{"compound": "Si supercell with 1 additional As, 3 additional Si and a net charge of +2 (structure no. 170059)", "method": "PBEsol", "energy difference ΔE with respect to the starting configuration [eV]": -0.27}